- the gas-phase reaction AlCl3(CO) → AlCl3 + CO: PBE0-D3(BJ) (remark: this method missed its lab check) bond dissociation enthalpy at 298 K 55.4 kJ mol⁻¹, ΔS of reaction at T = 298 K and p = 1 bar 135 J/(mol K)